Computed values

ScRu₂Bi (Fm3̄m, #225) by r²SCAN -> Drude plasma energy ħΩ_p 0.77 eV, √⟨v_F²⟩ 3.20 ×10⁵ m/s, ρλ 361 ×10⁻¹⁶ Ω m²
BaCuVS₃ (Cmcm, #63) by HSE -> calculated bandgap 0.97 eV
C₅H₁₃NO (P2₁2₁2₁, #19) by r2SCAN+rVV10 -> average Bader volume of C 8.0 Å3, average Bader volume of H 6.0 Å3, average Bader volume of O 16.2 Å3, average Bader volume of N 14.1 Å3
BaPbHgO₂Br₂ (Cm, #8) by HSE -> calculated bandgap 3.86 eV
Sr₂Pd₁₂Cu₅ (R3̄m, #166) by r²SCAN -> unscreened Drude plasma energy 2.90 eV, lowest of the three principal unscreened plasma energies 2.83 eV, ħω of the lowest plasmon 7.51 eV, plasmonic quality factor −ε1/ε2 at 633 nm 0.23, solar absorptivity of the opaque material 40 %, visible light transmission (VLT) through a 10 nm film 30 %
Nb₅Ge₃C (P6₃/mcm, #193) by r²SCAN (remark: metallic, and in good metals electrons carry most of the heat) -> ratio of bulk modulus to shear modulus 1.73, speed of sound (longitudinal) 6.42 km/s, transverse speed of sound 3.67 km/s, average speed of sound 4.08 km/s, θ_Debye 488 K, κ_min 1.2 W/(m·K)
BaSrAu₂As₂ (P3̄m1, #164) by r2SCAN+rVV10 -> solar absorptivity of the opaque material 60 %, visible light transmission (VLT) through a 10 nm film 28 %, spectral width of the indefinite-permittivity range 0.00 eV, mean imaginary dielectric constant ε₂ due to interband transitions at wavelengths of 800 to 2500 nm 8.8
Mg4In3Sn (Pmma), 119Sn Mössbauer spectrum by r²SCAN -> tin isomer shift referenced to SnO₂ or CaSnO₃ 2.42 mm/s, nuclear quadrupole splitting of Sn 0.67 mm/s, zz component of the Sn electric-field-gradient tensor in its principal axis system -7.33 ×10²¹ V/m², EFG asymmetry parameter η at the Sn site 0.79